Al2CuPt3 in P3m1, +2.4% (0001) biaxial strain
functional: r2SCAN+D3(BJ)-ATM
density of states within about 0.2 eV of the Fermi level: 0.463 states/eV per atom
energy relative to the unstrained cell: 13.72 meV/atom
mean in-plane stress, positive in tension: 5.977 GPa

In2AlMgSr2 in Cm
functional: LDA
remark: doubtful: it includes the strain energy of another functional's geometry
energy of mixing from Sr2MgIn3 and Sr2MgAl3 in the Cm structure: -8.468 meV/atom